DFT results

Calculations on C<sub>5</sub>H<sub>5</sub>ClN<sub>2</sub> (P2<sub>1</sub>/c) with HSE06 yield a computed band gap E<sub>g</sub> of 3.95 eV.

With r²SCAN+rVV10, we obtain for C<sub>11</sub>H<sub>15</sub>N<sub>3</sub>O<sub>3</sub> (P2<sub>1</sub>) a computed band gap E<sub>g</sub> of 2.12 eV.

Calculations on CsCuF5 (Immm) with r2SCAN yield a computed band gap E<sub>g</sub> of 0.69 eV.

With HSE06, we obtain for Ba<sub>3</sub>Np<sub>2</sub>VO<sub>9</sub> (P-3m1) a computed band gap E<sub>g</sub> of 0.84 eV.

With HSE06, we obtain for InGaF<sub>4</sub> (C2/c) a computed band gap E<sub>g</sub> of 3.80 eV.

Calculations on La5RhTe4 (I4/mmm) with r²SCAN+rVV10 yield a computed band gap E<sub>g</sub> of 0.00 eV.

Calculations on Rb2BaZn2S4 (C2/m) with HSE06 yield a computed band gap E<sub>g</sub> of 3.05 eV.

With HSE06, we obtain for Ag<sub>4</sub>BiF<sub>10</sub> (I4/m) a computed band gap E<sub>g</sub> of 0.00 eV.

Calculations on C11H17NO9Zn (P1) with HSE06 yield a computed band gap E<sub>g</sub> of 4.38 eV.

Calculations on MoP<sub>2</sub>O<sub>8</sub> (P2<sub>1</sub>2<sub>1</sub>2) with HSE06 yield a computed band gap E<sub>g</sub> of 5.21 eV.

Calculations on Ba<sub>2</sub>NAt (R-3m) with r²SCAN+rVV10 yield a computed band gap E<sub>g</sub> of 1.32 eV.

Calculations on CaTiRh (P4/nmm) with r2SCAN yield a computed band gap E<sub>g</sub> of 0.00 eV.

With HSE06, we obtain for RbNaOsF<sub>6</sub> (P312) a computed band gap E<sub>g</sub> of 2.32 eV.

With HSE06, we obtain for RbNa<sub>2</sub>Cu<sub>3</sub>P<sub>2</sub> (R-3m) a computed band gap E<sub>g</sub> of 1.31 eV.

Calculations on CuTa2O6 (Immm) with r2SCAN yield a computed band gap E<sub>g</sub> of 1.29 eV. Experimentally, CuTa2O6 (phase not stated) has a band gap of 2.4 eV (approximate).

Calculations on Rb4Np3PuO12 (Fmmm) with HSE06 yield a computed band gap E<sub>g</sub> of 2.36 eV.